Computed values

Within MS-B86bl, Sc2Au2Cd3 (R-3m) (-2.4% biaxial strain in the (0001) plane) is found to have a DOS near EF (about ±0.2 eV) of 0.431 states/eV per atom.